First-principles data

Task: estimate the r2SCAN+D3(BJ) result for PdNiTe4 in P2/m, no. 10.
Answer: min. Pd–1NN distance 2.692 angstrom and first-shell Pd bond distance (max.) 2.704 angstrom